{"formula": "the gas-phase ion-pair formation e⁻ + InH(OH) → In(OH)⁺ + H⁻ + e⁻", "xc": "CCSD(T)//ωB97X-D3(BJ)", "remark": "not checked against measurements", "Eth (thermochemical, 0 K) [eV]": 9.26}
{"formula": "dissociative electron ionisation of isolated Ge(SiH3) (products: Ge⁺, SiH3, 2 e⁻)", "xc": "CCSD(T)//ωB97X-D3(BJ)", "remark": "not checked against measurements", "Eth (thermochemical, 0 K) [eV]": 10.10}
{"formula": "gas-phase dissociative ionization e⁻ + Mo(NtBu)(NH2)2 → Mo(NtBu)(NH2)⁺ + NH2 + 2 e⁻", "xc": "B2GP-PLYP-D3(BJ)//ωB97X-D3(BJ)", "remark": "not checked against measurements; a ground state's spin is unsure; spin-contaminated", "Eth (thermochemical, 0 K) [eV]": 10.21}
{"formula": "the gas-phase ion-pair formation e⁻ + ZnH(SiH3) → ZnH⁺ + SiH3⁻ + e⁻", "xc": "r2SCAN-D4//ωB97X-D3(BJ)", "remark": "not checked against measurements", "Eth (thermochemical, 0 K) [eV]": 9.60}
{"formula": "SbI⁻ formation by electron attachment to gas-phase SbI2 with loss of a neutral iodine atom", "xc": "r2SCAN-D4//ωB97X-D3(BJ)", "remark": "not checked against measurements", "Eth (thermochemical, 0 K) [eV]": 0.49}
{"formula": "the gas-phase ion-pair formation e⁻ + iPrCpH → iPrCp⁺ (rearranged) + H⁻ + e⁻", "case": "parent molecule: 1-isopropylcyclopentadiene", "xc": "CCSD(T)//ωB97X-D3(BJ)", "remark": "not checked against measurements", "Eth (thermochemical, 0 K) [eV]": 9.86}
{"formula": "gas-phase dissociative electron attachment e⁻ + iPrCpH → iPrCp + H⁻", "case": "parent molecule: 1-isopropylcyclopentadiene", "xc": "CCSD(T)//ωB97X-D3(BJ)", "remark": "not checked against measurements", "Eth (thermochemical, 0 K) [eV]": 2.74}
{"formula": "reaction Si(NSi2H6)(g) + e⁻ → Si⁻(g) + NSi2H6(g)", "xc": "PBE0-D3(BJ)//ωB97X-D3(BJ)", "remark": "not checked against measurements", "Eth (thermochemical, 0 K) [eV]": 3.00}
{"formula": "the gas-phase dissociative ionization e⁻ + AlMe(SH) → AlMe + SH⁺ + 2 e⁻", "xc": "PBE0-D3(BJ)//ωB97X-D3(BJ)", "remark": "not checked against measurements", "Eth (thermochemical, 0 K) [eV]": 13.06}
{"formula": "Cl⁻ formation from gaseous CuCl(CO) by electron-induced ion-pair dissociation, leaving Cu(CO)⁺", "xc": "CCSD(T)//ωB97X-D3(BJ)", "remark": "not checked against measurements", "Eth (thermochemical, 0 K) [eV]": 8.15}
{"formula": "CFCFO⁻ formation by electron attachment to gas-phase (COF)2 with loss of a neutral oxygen atom", "case": "parent molecule: oxalyl fluoride", "xc": "r2SCAN-D4//ωB97X-D3(BJ)", "remark": "not checked against measurements", "Eth (thermochemical, 0 K) [eV]": 5.32}
{"formula": "H⁻ formation from gaseous BaH2 by electron-induced ion-pair dissociation, leaving BaH⁺", "xc": "PBE0-D3(BJ)//ωB97X-D3(BJ)", "remark": "not checked against measurements", "Eth (thermochemical, 0 K) [eV]": 6.53}
{"formula": "gas-phase dissociative ionization e⁻ + PH(NHMe)2 → PH(NHMe)⁺ + NHMe + 2 e⁻", "xc": "ωB97M-V//ωB97X-D3(BJ)", "remark": "not checked against measurements", "Eth (thermochemical, 0 K) [eV]": 10.06}
{"formula": "gas-phase electron–ZrCl3I collision process yielding the ZrCl2I⁺ fragment ion, a neutral Cl atom and 2 free electrons", "xc": "B2GP-PLYP-D3(BJ)//ωB97X-D3(BJ)", "remark": "not checked against measurements", "Eth (thermochemical, 0 K) [eV]": 12.56}
{"formula": "ReOF2 + F⁺ + 2e⁻ channel in the electron ionization of gas-phase ReOF3", "xc": "PBE0-D3(BJ)//ωB97X-D3(BJ)", "remark": "not checked against measurements", "Eth (thermochemical, 0 K) [eV]": 21.54}
{"formula": "gas-phase dissociative electron attachment e⁻ + SbCl2(NHMe) → SbCl2⁻ + NHMe", "xc": "r2SCAN-D4//ωB97X-D3(BJ)", "remark": "not checked against measurements; a ground state's spin is unsure", "Eth (thermochemical, 0 K) [eV]": 0.70}